Calculations on the indium gallium nitride InGa₂N₃ in Cm ((001) in-plane biaxial strain of -3%) with GGA-PBEsol yield a hole mass (harmonic mean over directions) of 0.297 m_e, an energy relative to the unstrained cell of 26.14 meV/atom and a mean in-plane stress, positive in tension of -11.32 GPa.